Calculated properties

| Formula | Space group | Case | Method | Result | observed |
|---|---|---|---|---|---|
| AgY₂ | I4/mcm | - | PET-OMat-S (machine-learned potential) | E_form -0.17 eV per atom | - |
| LuNaO₂ | P6₃/mmc | at 6 GPa | HSE06+BSE | 589 nm refractive index with excitonic contributions included 1.998 | - |
| Ga₃B₂Sb₅ | R3m | - | r2SCAN | D_calc 5.715 g/cm^3; avg. NN distance rNN 2.442 angstrom; lattice parameter a 4.088 angstrom; cell length c 50.57 angstrom; d_avg (Sb site to first-shell neighbours) 2.506 angstrom | - |
| Ba2P2O7 | C2/m | - | LDA | relative permittivity εr (electronic contribution, averaged over directions) 2.799; directionally averaged long-wavelength refractive index 1.673 | - |
| SnCo₂Sc | Fm3̄m | +3% biaxial strain in the (001) plane, other dimensions held | r2SCAN | net magnetization 0.35 Bohr magnetons per atom | unstrained SnCo2Sc (Fm-3m): saturation moment per atom 0.255 μB (at 4.2 or 5 K) |
| Cd3Hg3S2Se4 | P1 | - | M06-SX | computed bandgap energy 0.93 eV | - |
| AlZrHf | Pm | - | WC | computed bandgap energy 0.00 eV | - |
| t-NbLaO₄ | - | +0.8% biaxial strain in the (001) plane | r²SCAN+SOC | E_strain 1.389 meV per atom; mean in-plane stress (negative in compression) 1.944 GPa | - |